Simulation summary

α-quartz SiO2(0001) with a geminal silanol surface concentration of 9.7 × 10¹⁴ cm⁻², C atom (bonded to 2 H, and to O and Si of the surface) of intact adsorbed CH2, coverage 0.70 per nm² by PBEsol ΔSCF on r²SCAN+rVV10 geometries (remark: not checked against measurements; at best metastable, as a reacted form is lower) -> ΔBE(C 1s) vs. gas-phase CH4 (reference C bonded to 4 H) 0.72 eV
clean m-HfO2(001), C atom (bonded to 3 H and Si; one of 2 alike) of intact adsorbed SiMe2(NMe2)2, coverage 0.95 per nm² by r²SCAN ΔSCF on r²SCAN+rVV10 geometries (remark: not checked against measurements; the surface is metastable, as it has a lower form; a bond of the surface opens) -> C 1s binding energy shift relative to C bonded to 3 H and one Si in gas-phase SiMe2(NMe2)2 0.41 eV, initial-state C 1s binding-energy shift vs. C bound to 3 H and Si in gas-phase bis(dimethylamino)dimethylsilane 1.27 eV, final-state screening contribution to the C 1s core-level shift vs C bound to 3 H and one Si in gaseous bis(dimethylamino)dimethylsilane -0.86 eV